DFT results

With HSE06 without dispersion (on r2SCAN+U+rVV10's structures), we obtain for manganese(II) hexafluoroarsenate (Mn(AsF₆)₂) in #4 (scheme: MBD-FI, parts: layers) an E_exf (HSE06, no dispersion) of -4.1 meV/Å².
Calculations on V₂TiLiF₁₅ in #161 (scheme: MBD-FI, parts: layers) with HSE06 without dispersion (on r2SCAN+U+rVV10's structures) yield an E_exf (HSE06, no dispersion) of -4.5 meV/Å².
Calculations on GaInS₃ in #158 (scheme: MBD-FI, parts: layers) with HSE06 without dispersion (on r2SCAN+rVV10's structures) yield an E_exf (HSE06, no dispersion) of 2.0 meV/Å².
With HSE06 without dispersion (on r2SCAN+rVV10's structures), we obtain for AlGaSe₃ in #159 (scheme: MBD-FI, parts: layers) an E_exf (HSE06, no dispersion) of 2.9 meV/Å².